Formula	Symmetry	System	Method	Density of states within about 0.4 eV of the Fermi level [states/eV per atom]
tetragonal Zr$_{5}$Te$_{4}$	#87	-	DFT-PBEsol	0.651
tetragonal SrCa$_{2}$Cu$_{2}$	#127	potassium replacing strontium, 1-in-6 replacement	r2SCAN+D4	0.668